Compound & Space group & System & Theory & Remark & Result \\
\hline
(001) Ta₂RuPt surface & C2/m & d_slab = 9.7 Å & r2SCAN & - & DOS near E_F (about ±0.2 eV) 0.696 states/eV per atom \\
RhPd2In6 & P-3m1 & (0001) surface, 10.8 Å film & PBEsol & doubtful & DOS near E_F (about ±0.2 eV) 0.494 states/eV per atom \\
(112̄0) AuAg surface & P6̄m2 & d_slab = 8.6 Å & r²SCAN+rVV10 & - & DOS near E_F (about ±0.2 eV) 0.331 states/eV per atom \\
(111) tricopper silicide surface & Pm3̄m & d_slab = 6.2 Å & HSE03 & - & DOS near E_F (about ±0.2 eV) 0.249 states/eV per atom \\
(112̄0) BaAuO₂ surface & R3̄m & d_slab = 4.2 Å & PBEsol & - & DOS near E_F (about ±0.2 eV) 1.640 states/eV per atom \\
(010) Fe₃Pt₂Ni surface & C2/m & d_slab = 7.9 Å & HSE12s & - & DOS near E_F (about ±0.2 eV) 0.265 states/eV per atom; near-E_F spin polarization -0.78 %; largest atomic spin magnetic moment 3.579 Bohr magnetons \\
Nb4N5 & I4/m & (100) surface, 3.4 Å film & HISS+SOC & - & DOS near E_F (about ±0.2 eV) 0.209 states/eV per atom \\
(101̄0) Ti₃Cu₄Si₂ surface & P6̄2m & d_slab = 20.9 Å & vdW-DF3-opt2 & - & DOS near E_F (about ±0.2 eV) 0.557 states/eV per atom \\
CuIn₃ & P2₁/m & - & r²SCAN+D4 & - & DOS near E_F (about ±0.2 eV) 0.348 states/eV per atom \\
(010) ZrTaC₂ surface & Pmmn & d_slab = 6.8 Å & BLYP & - & DOS near E_F (about ±0.2 eV) 0.297 states/eV per atom \\
RuNi4Al5 & P4/mmm & (101) surface, 11.4 Å film & OFR2 & - & DOS near E_F (about ±0.2 eV) 0.568 states/eV per atom \\
Hf2RhZn & P4/mmm & (110) surface, 7.0 Å film & PBEsol & - & DOS near E_F (about ±0.2 eV) 0.861 states/eV per atom \\
(100) Ag₄Zn₅ surface & I4/mmm & d_slab = 4.1 Å & HSE06 & - & DOS near E_F (about ±0.2 eV) 0.442 states/eV per atom \\
Ta₃NbV & C2/m & - & OFR2 & - & DOS near E_F (about ±0.2 eV) 1.466 states/eV per atom \\
Ca₂RuSi₂ & C2/m & - & PBEsol & - & DOS near E_F (about ±0.2 eV) 0.517 states/eV per atom; VRH shear modulus G 44.59 GPa; Young's modulus (Voigt–Reuss–Hill average) 110.0 GPa; ν_VRH 0.234; v_L (polycrystal) 5.722 km s⁻¹; speed of sound (shear waves, polycrystal) 3.374 km s⁻¹ \\
(010) Y₆SbTe₃S₂ surface & C2/m & d_slab = 6.2 Å & HISS & - & DOS near E_F (about ±0.2 eV) 0.514 states/eV per atom \\
(101̄0) Rh₂Au₃Zn₄ surface & P3̄m1 & d_slab = 3.7 Å & r²SCAN+D3(BJ)+SOC & doubtful & DOS near E_F (about ±0.2 eV) 0.358 states/eV per atom \\
(110) TaPd₂Cu surface & P4/mmm & d_slab = 10.0 Å & rev-vdW-DF2 & - & DOS near E_F (about ±0.2 eV) 0.648 states/eV per atom \\
(010) Y₆AsSb₅ surface & C2/m & d_slab = 19.3 Å & HSE06 & - & DOS near E_F (about ±0.2 eV) 0.144 states/eV per atom \\
NbSi & P2₁3 & - & WC & - & DOS near E_F (about ±0.2 eV) 0.525 states/eV per atom \\
Sr2Ag2In & - & (101) film, about 9 Å thick (on the ordered crystal's own axes) & HSE06 & - & DOS near E_F (about ±0.2 eV) 0.518 states/eV per atom \\
Ba3Pd2Cu2 & C2/m & - & r2SCAN & - & DOS near E_F (about ±0.2 eV) 0.360 states/eV per atom \\
CaY2Ru & - & (110) film, about 10 Å thick (on the ordered crystal's own axes) & vdW-DF3-opt1 & - & DOS near E_F (about ±0.2 eV) 0.979 states/eV per atom \\
Er2O2Se & P-3m1 & - & PBEsol & - & DOS near E_F (about ±0.2 eV) 2.712 states/eV per atom; near-E_F spin polarization -95.72 %; largest atomic spin magnetic moment 2.775 Bohr magnetons \\
FePd2Ni5 & I4/mmm & (100) surface, 3.6 Å film & PBEsol & - & DOS near E_F (about ±0.2 eV) 1.405 states/eV per atom; near-E_F spin polarization -72.75 %; largest atomic spin magnetic moment 2.998 Bohr magnetons \\
hafnium ditelluride & R3̄m & nanosheet, 2 ML & LDA & - & DOS near E_F (about ±0.2 eV) 0.261 states/eV per atom \\
AuCu₂In₄ & - & (100) surface slab, slab thickness of about 11 Å, indexed in the ordered cell, In atoms nearest the surface replaced with Ag & HSE06 & doubtful & DOS near E_F (about ±0.2 eV) 0.374 states/eV per atom \\
Au2Ag & I4/mmm & (001) surface, 6.1 Å film & optB86b-vdW & - & DOS near E_F (about ±0.2 eV) 0.329 states/eV per atom \\
(100) Hf₂IrSi₂ surface & Immm & d_slab = 5.6 Å & LDA & - & DOS near E_F (about ±0.2 eV) 0.654 states/eV per atom \\
(110) Y₈Zn₂In surface & C2/m & d_slab = 9.6 Å & PBEsol & - & DOS near E_F (about ±0.2 eV) 1.291 states/eV per atom \\
(100) Ba₂Sr₃Pd surface & Immm & d_slab = 11.0 Å & HSEsol & - & DOS near E_F (about ±0.2 eV) 0.880 states/eV per atom \\
SrCa₂Zn₂Ga₂ & R3̄m & - & HSE12 & - & DOS near E_F (about ±0.2 eV) 0.262 states/eV per atom \\